Calculated properties

formula, symmetry, functional, result
Cs₂AuICl₆, "I4/mmm, No. 139", r²SCAN+rVV10, "m* of holes parallel to the (001) plane 0.082 m_e; m*h,∥c 0.96 m_e"
CaNiIn, "Pnma, No. 62", r²SCAN, mean Bader charge on calcium atoms 1.33 e; mean Bader charge on nickel atoms -0.84 e; mean Bader charge on indium atoms -0.49 e
Y2NiP, Amm2, r²SCAN, partial DOS of Y 4d states at EF per eV and Y atom 0.82; partial DOS of Ni 3d states at EF per eV and Ni atom 0.40; partial DOS of P 3p states at EF per eV and P atom 0.097
Sr₃In₂Ge₃O₁₂ garnet, -, r²SCAN, 11 component of the elastic stiffness tensor in Voigt notation 224 GPa; 12 component of the elastic stiffness tensor in Voigt notation 77.1 GPa; 44 component of the elastic stiffness tensor in Voigt notation 54.3 GPa
C₂H₁₄B₂N₂, "P2₁/c, No. 14", r²SCAN+rVV10, compression modulus 10 GPa
SrAg₂SnGe, "I4mm, No. 107", r²SCAN, Ge 4s PDOS per atom integrated over occupied states 1.6; centroid of the occupied Ge 4s PDOS (EF = 0) -8.52 eV; Ge 4p PDOS per atom integrated over occupied states 3.5; centroid of the occupied Ge 4p PDOS (EF = 0) -2.54 eV
Cs2Ac2Ti3O10, I4/mmm, HSE06, calculated band gap Eg 3.42 eV
BaAl₂Si₃O₄N₄, "Cmc2₁, No. 36", r²SCAN, dE_g/dP 26.0 meV/GPa; calculated band-gap deformation potential dE_g/d ln V -3.56 eV; calculated aV (lowest direct gap) -3.49 eV; bulk modulus of elasticity 137 GPa
AgCuGeF₆, "P-31c, No. 163", r²SCAN, mean Bader charge on silver atoms 0.85 e; mean Bader charge on copper atoms 0.85 e; mean Bader charge on germanium atoms 2.78 e; mean Bader charge on fluorine atoms -0.75 e
Sr₃Cu₃(PO₄)₄, "C2/c, No. 15", r²SCAN+U, Bader volume averaged over Sr sites 17.2 Å3; Bader volume averaged over Cu sites 10.3 Å3; Bader volume averaged over P sites 2.8 Å3; Bader volume averaged over O sites 15.5 Å3
Ba₃AlN₃, "P6₃/m, No. 176", r²SCAN, 11 component of the elastic stiffness tensor in Voigt notation 45.4 GPa; 12 component of the elastic stiffness tensor in Voigt notation 12.8 GPa; 13 component of the elastic stiffness tensor in Voigt notation 39.2 GPa; 33 component of the elastic stiffness tensor in Voigt notation 89.0 GPa; 44 component of the elastic stiffness tensor in Voigt notation 23.3 GPa
PuPd₂Si₂, "I4/mmm, No. 139", r²SCAN, ΔEf -0.84 eV/atom
TiVCAs, "P-6m2, No. 187", r²SCAN, bandwidth of hyperbolic dispersion 0.00 eV; interband ε2 averaged over 800–2500 nm 43
SrGeO₃, "P2₁/c, No. 14", r²SCAN shifted to the HSE06 gap, optical absorption edge at 1 μm⁻¹ (direct transitions only) 5.27 eV; calculated offset of the absorption onset above the band gap 0.08 eV; optical absorption edge at 10 μm⁻¹ (direct transitions only) 6.11 eV; direct absorption coefficient at 589 nm 0.00 per μm; ideal solar conversion efficiency of a 0.5 micron thick PV cell without phonon-assisted absorption 0.0 %
La₂Ag₆Ga₃, "P-62m, No. 189", r²SCAN, bandwidth of hyperbolic dispersion 0.00 eV; interband ε2 averaged over 800–2500 nm 47
Ag₃WCl₈, "C222, No. 21", r²SCAN+U+rVV10, electron effective mass 2.50 m_e
Sr₆La₄Zn₃Ru₂O₂₀, "P1, No. 1", r²SCAN, electron effective mass 13.00 m_e
Ti₃VGa₂, "P-3m1, No. 164", r²SCAN, site-resolved magnetic moment (V) 1.49 Bohr magnetons
La4RhPtTe2, P2/m, r²SCAN+rVV10, 44 component of the elastic stiffness tensor in Voigt notation 21.2 GPa; 55 component of the elastic stiffness tensor in Voigt notation 23.8 GPa; 66 component of the elastic stiffness tensor in Voigt notation 26.8 GPa; 15 component of the elastic stiffness tensor in Voigt notation -6.7 GPa; 25 component of the elastic stiffness tensor in Voigt notation 7.1 GPa; 35 component of the elastic stiffness tensor in Voigt notation 0.0 GPa
Sr2Pt4Al3, Cmce, r²SCAN, partial DOS of Sr 4d states at EF per eV and Sr atom 0.35; partial DOS of Pt 5d states at EF per eV and Pt atom 0.19; partial DOS of Al 3p states at EF per eV and Al atom 0.38
NdPtGa, "Pnma, No. 62", r²SCAN, reflectance at a wavelength of 450 nm 45 %; reflectance at a wavelength of 550 nm 48 %; reflectance at a wavelength of 633 nm 56 %; reflectance at a wavelength of 650 nm 58 %
CsAgV₂Cl₈, "P-3, No. 147", r²SCAN+U+rVV10, magnetization M 0.33 μB per atom
Sc₄Pd₁₅Bi, "P4/mmm, No. 123", r²SCAN, Im ε_inter at ħω = 0.5 eV 40; Im ε_inter at ħω = 0.75 eV 36; Im ε_inter at ħω = 1 eV 22; Im ε_inter at ħω = 1.25 eV 20; Im ε_inter at ħω = 1.5 eV 20; Im ε_inter at ħω = 2 eV 27
BaZnOTe, Cmcm, r²SCAN+rVV10, electron effective mass along a 0.19 m_e; me* along c 0.63 m_e; effective electron mass in the b direction 0.67 m_e